DFT results

Q: What does DFT-r2SCAN give for H at an interstitial site in amorphous In-Ga-Zn oxide (In:Ga:Zn = 1:4:1 at. ratio) (+1 charge state, hydroxyl O coordinated to Ga (1.89 Å), In (2.35 Å) and Zn (2.38 Å), H 2.35 Å from its second-nearest O) (remark: a learned potential made the glass; this method's wavenumbers just missed their lab check)?
A: The harmonic ν(O-H) is 3690 cm^-1, the interatomic distance of the O–H bond is 0.970 Å and the Bader atomic charge of H is 0.60 e.